{"compound": "melt-quenched amorphous InGaZnO4 (quench rate 3 K/ps)", "system": "O atom (bonded to 1 In and 2 Ga; 3.18 Å from the defect) at an O vacancy (charge 0; the missing O was bonded to 3 In; nearest metals In at 1.7 Å, In at 2.1 Å, In at 2.4 Å, Ga at 2.9 Å and Ga at 3.5 Å)", "method": "DFT-r2SCAN", "remark": "not checked against measurements; a learned potential made the glass; with the core hole its sign may differ", "initial-state O 1s core-level shift (CLS) from the mean O binding energy in the defect-free film [eV]": 0.14, "initial-state contribution to the O 1s binding energy shift, referenced to the same atom with no defect present [eV]": 0.34}